Calculated properties

Formula & Space group & Case & Functional & Result \\
\hline
Ge$_3$SSe$_2$ & P-3m1, no. 164 & - & DFT-PBE & lowest optical phonon frequency at Γ (imaginary shown as negative) -107.1 cm⁻¹ \\
titanium(IV) oxide (TiO$_2$) & P4$_2$/nmc, no. 137 & cell parameters taken from HfO$_2$ & SevenNet-l3i5 (machine-learned potential) & lowest optical phonon frequency at Γ (imaginary shown as negative) -128.5 cm⁻¹ \\
Co-Au-Sn compound CoAuSn$_8$ & C222, no. 21 & - & SevenNet-0 (machine-learned potential) & lowest optical phonon frequency at Γ (imaginary shown as negative) 28.76 cm⁻¹ \\
silicon(IV) oxide (SiO$_2$) & P6$_3$22, no. 182 & (0001) biaxial strain, ε = +2.4% & Tersoff (force field) & lowest optical phonon frequency at Γ (imaginary shown as negative) -190.1 cm⁻¹ \\
MoWSTe$_3$ & P3m1, no. 156 & +1% axial strain in the [1-100] direction & rVV10 & lowest optical phonon frequency at Γ (imaginary shown as negative) 21.82 cm⁻¹ \\
Al$_2$SeS & P-3m1, no. 164 & cell parameters taken from Ga$_2$SeS & MACE-MPA-0+D3(BJ) (machine-learned potential) & lowest optical phonon frequency at Γ (imaginary shown as negative) 31.99 cm⁻¹ \\
Si$_3$C & P-4m2, no. 115 & (001) biaxial strain, ε = +1.2% & DFT-PBEsol & lowest optical phonon frequency at Γ (imaginary shown as negative) 180.4 cm⁻¹ \\
Fe3GaC & Pm-3m & - & PET-OMat-S (machine-learned potential) & lowest optical phonon frequency at Γ (imaginary shown as negative) 157.0 cm⁻¹ \\
Na$_3$LiS$_4$ (sodium lithium sulfide) & P-6m2, no. 187 & -2% axial strain in the [0001] direction & DFT-PBEsol & lowest optical phonon frequency at Γ (imaginary shown as negative) -64.65 cm⁻¹ \\
ZrNbN2 & P4/mmm & - & DFT-r2SCAN & lowest optical phonon frequency at Γ (imaginary shown as negative) 83.49 cm⁻¹ \\
BiSbTe3 & - & sheet, +3% biaxial strain in its plane & DFT-PBEsol & lowest optical phonon frequency at Γ (imaginary shown as negative) 42.11 cm⁻¹ \\
Co-Au-Al compound Co$_3$Au$_3$Al$_2$ & Fmmm, no. 69 & - & MACE-MPA-0 (machine-learned potential) & lowest optical phonon frequency at Γ (imaginary shown as negative) -50.03 cm⁻¹ \\
TaNbAs$_2$ (tantalum niobium arsenide) & Imm2, no. 44 & - & DFT-PBEsol & lowest optical phonon frequency at Γ (imaginary shown as negative) 133.4 cm⁻¹ \\
barium copper sulfide fluoride (BaCuSF) & P4/nmm, no. 129 & cell parameters taken from BaCuSeF & WC & lowest optical phonon frequency at Γ (imaginary shown as negative) 35.51 cm⁻¹ \\
LiHgP (lithium mercury phosphide) & F-43m, no. 216 & (111) biaxial strain, ε = +2% & DFT (LDA) & lowest optical phonon frequency at Γ (imaginary shown as negative) 151.5 cm⁻¹ \\
CsHgSb & P63/mmc & - & DFT (LDA) & lowest optical phonon frequency at Γ (imaginary shown as negative) 24.80 cm⁻¹ \\
wurtzite GaN & P63mc & +0.8% biaxial strain in the (10-10) plane & Tersoff (force field) & lowest optical phonon frequency at Γ (imaginary shown as negative) 154.1 cm⁻¹ \\
Cd$_7$S$_5$Se$_2$ & I-4m2, no. 119 & - & Stillinger-Weber (force field) & lowest optical phonon frequency at Γ (imaginary shown as negative) 46.06 cm⁻¹ \\
hexagonal Li3P & P63/mmc & +2% biaxial strain in the (0001) plane & revPBE+D3(BJ) & lowest optical phonon frequency at Γ (imaginary shown as negative) 133.0 cm⁻¹ \\
Pd$_4$Ba$_2$PSi$_3$ & P4mm, no. 99 & - & PET-OMat-S (machine-learned potential) & lowest optical phonon frequency at Γ (imaginary shown as negative) 70.70 cm⁻¹ \\
defect chalcopyrite CdIn2Te4 & I-4 & +1.6% uniaxial strain along [001] & DFT-r2SCAN & lowest optical phonon frequency at Γ (imaginary shown as negative) 46.54 cm⁻¹; relative permittivity ε$_r$ (electronic contribution, averaged over directions) 8.211; directionally averaged long-wavelength refractive index 2.865 \\
Pt-Au compound PtAu & P4/mmm, no. 123 & - & DFT-PBEsol & lowest optical phonon frequency at Γ (imaginary shown as negative) 106.0 cm⁻¹ \\
Li2CaSiO4 & P3121 & - & rigid-ion Morse (force field) & lowest optical phonon frequency at Γ (imaginary shown as negative) 55.81 cm⁻¹ \\
MoSiC2 & P-4m2 & - & DFT-PBEsol & lowest optical phonon frequency at Γ (imaginary shown as negative) 193.0 cm⁻¹ \\
Ti$_2$MoN$_3$ (titanium molybdenum nitride) & P-3m1, no. 164 & - & MACE-MPA-0 (machine-learned potential) & lowest optical phonon frequency at Γ (imaginary shown as negative) 104.2 cm⁻¹ \\
gamma-trisilicon tetranitride & - & - & MACE-MPA-0 (machine-learned potential) & lowest optical phonon frequency at Γ (imaginary shown as negative) 305.5 cm⁻¹ \\
Sn3Si2C3 & Pm & - & PET-MAD-S 1.6 (machine-learned potential) & lowest optical phonon frequency at Γ (imaginary shown as negative) 100.5 cm⁻¹ \\
SnSiC$_2$ & P3m1, no. 156 & (0001) biaxial strain, ε = -0.75% & DFT-PBEsol & lowest optical phonon frequency at Γ (imaginary shown as negative) 164.0 cm⁻¹ \\
3C-carborundum & F-43m, no. 216 & +2.4% axial strain in the [001] direction & EDIP (force field) & lowest optical phonon frequency at Γ (imaginary shown as negative) 1052 cm⁻¹ \\
Ba$_2$ZrSnO$_6$ (barium zirconium tin oxide) & Fm-3m, no. 225 & - & DFT (LDA) & lowest optical phonon frequency at Γ (imaginary shown as negative) 58.86 cm⁻¹ \\
Na-Bi compound NaBi$_3$ & Pm-3m, no. 221 & - & MACE-MPA-0 (machine-learned potential) & lowest optical phonon frequency at Γ (imaginary shown as negative) 21.64 cm⁻¹ \\
ZrPtSi & Pnma & - & MACE-MPA-0 (machine-learned potential) & lowest optical phonon frequency at Γ (imaginary shown as negative) 81.65 cm⁻¹ \\